Calculated properties

Task: estimate the MACE-MPA-0 (machine-learned potential) result for tetragonal Pd3Co2Fe5 (space group P4/mmm).
Answer: mean atomic volume 13.1 Å^3/atom

Task: estimate the MACE-MPA-0 (machine-learned potential) result for Fe2Pt3Ni3 (space group C2/m) (+2% biaxial strain in the (001) plane).
Answer: mean atomic volume 13.6 Å^3/atom